Computed values

tetragonal Au$_{2}$MgSe$_{4}$Si (I$\bar{4}$2m) was studied in r2SCAN (remark: doubtful: the gap is so narrow that the bands may be inverted), where its hole conductivity effective mass (directional harmonic mean) equals 0.125 m₀.
hexagonal GeMn$_{3}$ (P6$_{3}$/mmc) (uniaxially strained by +1.5% along [0001]) was studied in r2SCAN, where its length of lattice vector a equals 5.447 Å, its c-axis length equals 4.448 Å, its D$_{calc}$ equals 6.899 g/cm^3, its nearest-neighbor distance averaged over all atoms equals 2.697 Å, its shortest Mn–neighbor distance in the first coordination shell equals 2.692 Å and its longest Mn bond length in the first coordination shell equals 2.755 Å. In the lab, unstrained GeMn3 (hexagonal DO19, P63/mmc) shows a = 5.36, c = 4.32 Å.
Within TM, rhombohedral C$_{5}$Hf$_{2}$Nb$_{2}$W (R3m) is found to have an average DOS within approximately ±0.2 eV of the Fermi level of 0.270 states/eV per atom.
Within PBEsol, alpha-cesium perrhenate (I4$_{1}$/amd) (pressure: 2 GPa) is found to have a volume per atom of 19.4 Å3/atom.
trigonal AgCuNi$_{8}$Sn$_{2}$ (P3m1) was studied in LDA (remark: doubtful: it includes the strain energy of another functional's geometry), where its E$_{f}$ equals 0.06 eV/atom.
monoclinic Ca$_{2}$O$_{8}$SnTi$_{2}$ (C2/m) (uniaxially strained by -3% along [001]) was studied in r2SCAN (remark: doubtful), where its hole conductivity effective mass (directional harmonic mean) equals 2.635 m₀.
Within MS-PBEl, orthorhombic C$_{2}$Hf$_{2}$NTa (Imm2) is found to have an average DOS within approximately ±0.2 eV of the Fermi level of 0.262 states/eV per atom.
Within r2SCAN, orthorhombic Nb$_{2}$Ta (Cmmm) is found to have a calculated energy band gap of 0.00 eV.
hexagonal CaH$_{6}$LuNa (P$\bar{6}$) (-0.8% isotropic strain within the (11$\bar{2}$0) plane) was studied in HSE06, where its calculated energy band gap equals 4.24 eV.
Within vdW-DF2, hexagonal Se$_{2}$Te$_{4}$V$_{3}$ (P$\bar{6}$m2) is found to have a net magnetic moment μ of 0.31 Bohr magnetons per atom.
cubic Ir$_{7}$Pb$_{6}$Y$_{4}$ (Im$\bar{3}$m) (in the Y$_{4}$Ir$_{7}$Ge$_{6}$ lattice) was studied in r2SCAN, where its average DOS within approximately ±0.4 eV of the Fermi level equals 0.315 states/eV per atom, its shear modulus (VRH average) equals 131.7 GPa, its VRH-averaged elastic modulus E equals 345.9 GPa, its elastic stiffness c11 equals 480.0 GPa, its elastic stiffness c12 equals 223.5 GPa and its elastic stiffness c44 equals 134.0 GPa.
tetragonal Cr$_{4}$N$_{3}$ (I4/mmm) was studied in r2SCAN, where its net magnetic moment μ equals 1.69 Bohr magnetons per atom.
Within LDA, orthorhombic strontium orthostannate (Fddd) (remark: doubtful: it includes the strain energy of another functional's geometry) is found to have an E$_{f}$ of -2.66 eV/atom.
Within r2SCAN, orthorhombic Ag$_{5}$Si (Amm2) (+3% strain along [100], no Poisson relaxation) is found to have a nearest-neighbor distance averaged over all atoms of 2.862 Å, a shortest Si–neighbor distance in the first coordination shell of 2.859 Å and a longest Si bond length in the first coordination shell of 2.938 Å.
triclinic As$_{2}$CuO$_{6}$ (P$\bar{1}$) (uniaxially strained by -2.4% along [010]) was studied in vdW-DF, where its calculated energy band gap equals 0.73 eV.
Within PBEsol, cubic AsLiNi (F$\bar{4}$3m) is found to have a volume per atom of 13.8 Å3/atom.